Simulation summary

Compound; Space group; Functional; Result
Fe₃NiSi(101̄7); No. 160; DFT-r2SCAN; surface energy σ 2.22 J m⁻²
NiAs-type IrSn; No. 194; DFT-r2SCAN; net spin moment 0.00 Bohr magnetons per atom